First-principles data

r²SCAN with HSE06 band edges gives the point defect $\mathrm{V_{Al}}$ in ordered AlSb$_{0.125}$As$_{0.875}$ (#216) (crystallographic site 16e at (0.13, 0.13, 0.13), synthesis conditions most favoring the defect) (remark: further charges may be stable) a ΔH$_{f}$ (E$_{F}$ = E$_{VBM}$ + E$_{g}$/2) of 2.98 eV.
r²SCAN with HSE06 band edges gives the point defect $\mathrm{Sn_{In}}$ in epsilon-In$_{2}$S$_{3}$ (at the chemical potential limit most favorable to the defect) a ΔH$_{f}$ (E$_{F}$ = E$_{VBM}$ + E$_{g}$/2) of -0.57 eV.
r²SCAN+rVV10 with HSE06 band edges gives the point defect $\mathrm{Si_{C}}$ in C$_{22}$H$_{14}$ (#4) (2a site (0.45, 0.62, 0.85), in equilibrium with the host's decomposition products) a ΔH$_{f}$ (E$_{F}$ = E$_{VBM}$ + E$_{g}$/2) of 2.48 eV.
r²SCAN with HSE06 band edges predicts that P on N's site in Y2(CN2)3 (C2/m) (site 4i at 0.01 0 0.24, in equilibrium with the phases into which the crystal would decompose) (remark: further charges may be stable) has a ΔH$_{f}$ (E$_{F}$ = E$_{VBM}$ + E$_{g}$/2) of 4.16 eV.
r²SCAN with HSE06 band edges gives S on As's site in ZnAs (Pbca) (in the growth that favours it most) a ΔH$_{f}$ (E$_{F}$ = E$_{VBM}$ + E$_{g}$/2) of 1.64 eV.
r²SCAN+rVV10 with HSE06 band edges gives the point defect $\mathrm{V_{Ni}}$ in O1-NiO$_{2}$ (Δμ from equilibrium with the host's decomposition products) (remark: further charges may be stable) a ΔH$_{f}$ (E$_{F}$ = E$_{VBM}$ + E$_{g}$/2) of 4.62 eV.
r²SCAN+rVV10 with HSE06 band edges gives a vacant lanthanum site (VLa) in SnCuLa3Se7 (P6_3) (optimal growth conditions for forming the defect) a ΔH$_{f}$ (E$_{F}$ = E$_{VBM}$ + E$_{g}$/2) of 1.58 eV.
r²SCAN with HSE06 band edges gives the point defect $\mathrm{H_{i}}$ in Y$_{3}$GaS$_{6}$ (#36) (at the chemical potential limit most favorable to the defect) a ΔH$_{f}$ (E$_{F}$ = E$_{VBM}$ + E$_{g}$/2) of 1.36 eV.
r²SCAN with HSE06 band edges predicts that the point defect $\mathrm{P_{Ge}}$ in B20 RuGe (#198) (at the chemical potential limit most favorable to the defect) (remark: further charges may be stable) has a ΔH$_{f}$ (E$_{F}$ = E$_{VBM}$ + E$_{g}$/2) of 0.48 eV.
r²SCAN with HSE06 band edges predicts that Pt on Cd's site in CdPtGeO5 (C2/c) (in equilibrium with the phases into which the crystal would decompose) (remark: further charges may be stable) has a ΔH$_{f}$ (E$_{F}$ = E$_{VBM}$ + E$_{g}$/2) of 2.43 eV.
r²SCAN with HSE06 band edges predicts that the point defect $\mathrm{N_{S}}$ in RbLiHfS$_{3}$ (#63) (8f (0, 0.38, 0.54), growth conditions giving the lowest defect formation energy) has a ΔH$_{f}$ (E$_{F}$ = E$_{VBM}$ + E$_{g}$/2) of 1.52 eV.
r²SCAN with HSE06 band edges predicts that the point defect $\mathrm{V_{S}}$ in AgCd$_{2}$AlS$_{4}$ (#121) (at the chemical potential limit most favorable to the defect) has a ΔH$_{f}$ (E$_{F}$ = E$_{VBM}$ + E$_{g}$/2) of 2.17 eV.
r²SCAN with HSE06 band edges predicts that the point defect $\mathrm{V_{O}}$ in BaAl$_{4}$O$_{7}$ (#31) (4b (0.13 0.73 0.83), allowed μ$_{i}$ giving the lowest defect E$_{form}$) (remark: further charges may be stable) has a ΔH$_{f}$ (E$_{F}$ = E$_{VBM}$ + E$_{g}$/2) of -0.98 eV.
r²SCAN with HSE06 band edges predicts that the point defect $\mathrm{Si_{P}}$ in Sr$_{3}$P$_{14}$ (#14) (crystallographic site 4e at (0.38, 0.71, 0.73), synthesis conditions most favoring the defect) (remark: further charges may be stable) has a ΔH$_{f}$ (E$_{F}$ = E$_{VBM}$ + E$_{g}$/2) of 1.10 eV.
r²SCAN with HSE06 band edges gives the point defect $\mathrm{V_{S}}$ in BaCa$_{2}$ZnS$_{4}$ (#63) (4a site (0, 0, 0), most favorable growth conditions for the defect) (remark: further charges may be stable; The perfect crystal gains by a distortion that a defect or a carrier set off in another calculation, so it is probably unstable at 0 K, and these numbers are for the undistorted form) a ΔH$_{f}$ (E$_{F}$ = E$_{VBM}$ + E$_{g}$/2) of 0.98 eV.
r²SCAN+rVV10 with HSE06 band edges gives the point defect $\mathrm{Sb_{i}}$ in Ga$_{2}$AlSb$_{3}$ (#119) (at the chemical potential limit most favorable to the defect) a ΔH$_{f}$ (E$_{F}$ = E$_{VBM}$ + E$_{g}$/2) of 3.27 eV.
r²SCAN with HSE06 band edges predicts that the point defect $\mathrm{Li_{Ca}}$ in CaTiSiO$_{5}$ (#15) (at the chemical potential limit most favorable to the defect) has a ΔH$_{f}$ (E$_{F}$ = E$_{VBM}$ + E$_{g}$/2) of 0.73 eV.
r²SCAN+rVV10 with HSE06 band edges gives Gd on Cu's site in Cu6NbVTe8 (P-42m) (site 2g at 0 0 0.25, in the growth that favours it most) (remark: further charges may be stable) a ΔH$_{f}$ (E$_{F}$ = E$_{VBM}$ + E$_{g}$/2) of 2.41 eV.
r²SCAN with HSE06 band edges gives the point defect $\mathrm{Mg_{Al}}$ in AlSnSbO$_{6}$ (#163) (at the chemical potential limit most favorable to the defect) (remark: further charges may be stable) a ΔH$_{f}$ (E$_{F}$ = E$_{VBM}$ + E$_{g}$/2) of 1.74 eV.
r²SCAN with HSE06 band edges gives the point defect $\mathrm{Cu_{Sr}}$ in SrCuScS$_{3}$ (#63) (at the chemical potential limit most favorable to the defect) a ΔH$_{f}$ (E$_{F}$ = E$_{VBM}$ + E$_{g}$/2) of 0.20 eV.
r²SCAN with HSE06 band edges gives the point defect $\mathrm{F_{O}}$ in Ag$_{3}$BiO$_{3}$ (#80) (8b position, fractional coordinates 0.04, 0.28, 0.65, equilibrated with the material's decomposition products) (remark: further charges may be stable) a ΔH$_{f}$ (E$_{F}$ = E$_{VBM}$ + E$_{g}$/2) of 1.16 eV.
r²SCAN with HSE06 band edges predicts that the point defect $\mathrm{H_{i}}$ in Cu$_{3}$P$_{4}$S$_{3}$Br$_{3}$ (#62) (at the chemical potential limit most favorable to the defect) has a ΔH$_{f}$ (E$_{F}$ = E$_{VBM}$ + E$_{g}$/2) of 1.45 eV.
r²SCAN with HSE06 band edges gives the point defect $\mathrm{F_{O}}$ in KNa$_{2}$O(OH) (#107) (2a site (0, 0, 0.36), most favorable growth conditions for the defect) a ΔH$_{f}$ (E$_{F}$ = E$_{VBM}$ + E$_{g}$/2) of 0.03 eV.
r²SCAN+rVV10 with HSE06 band edges gives the point defect $\mathrm{Si_{V}}$ in Tl$_{3}$VSe$_{4}$ (#217) (at the chemical potential limit most favorable to the defect) (remark: further charges may be stable) a ΔH$_{f}$ (E$_{F}$ = E$_{VBM}$ + E$_{g}$/2) of 0.12 eV.
r²SCAN with HSE06 band edges gives the point defect $\mathrm{Be_{B}}$ in Ba$_{2}$MgB$_{6}$O$_{12}$ (#148) (at the chemical potential limit most favorable to the defect) (remark: further charges may be stable) a ΔH$_{f}$ (E$_{F}$ = E$_{VBM}$ + E$_{g}$/2) of 0.61 eV.
r²SCAN with HSE06 band edges gives the point defect $\mathrm{Cl_{S}}$ in ordered Sc$_{2}$Se$_{0.5}$S$_{2.5}$ (#12) (4i site at (0.34, 0, 0.67), under the growth conditions most favorable for the defect) (remark: Its formation energy is below zero at every Fermi level, so either the crystal takes up this defect in bulk, or a competing phase that would limit it isn't listed) a ΔH$_{f}$ (E$_{F}$ = E$_{VBM}$ + E$_{g}$/2) of -1.37 eV.
r²SCAN with HSE06 band edges gives the point defect $\mathrm{S_{P}}$ in CuIn$_{2}$PS$_{2}$ (#119) (at the chemical potential limit most favorable to the defect) a ΔH$_{f}$ (E$_{F}$ = E$_{VBM}$ + E$_{g}$/2) of -0.05 eV.
r²SCAN with HSE06 band edges gives interstitial U in UO3 (Pm-3m) (in equilibrium with the phases into which the crystal would decompose) (remark: further charges may be stable; The perfect crystal gains by a distortion that a defect or a carrier set off in another calculation, so it is probably unstable at 0 K, and these numbers are for the undistorted form) a ΔH$_{f}$ (E$_{F}$ = E$_{VBM}$ + E$_{g}$/2) of 1.23 eV.
r²SCAN+rVV10 with HSE06 band edges gives the point defect $\mathrm{K_{Ba}}$ in BaPdS$_{2}$ (#63) (at the chemical potential limit most favorable to the defect) a ΔH$_{f}$ (E$_{F}$ = E$_{VBM}$ + E$_{g}$/2) of 0.38 eV.
r²SCAN with HSE06 band edges gives the point defect $\mathrm{V_{S}}$ in zinc-blende CdS (at the chemical potential limit most favorable to the defect) a ΔH$_{f}$ (E$_{F}$ = E$_{VBM}$ + E$_{g}$/2) of 0.90 eV.
r²SCAN with HSE06 band edges gives As on S's site in PtS (P42/mmc) (in the growth that favours it most) a ΔH$_{f}$ (E$_{F}$ = E$_{VBM}$ + E$_{g}$/2) of 0.93 eV.
r²SCAN+rVV10 with HSE06 band edges gives Re on W's site in WMoS4 (P-6m2) (in the growth that favours it most) a ΔH$_{f}$ (E$_{F}$ = E$_{VBM}$ + E$_{g}$/2) of 0.68 eV.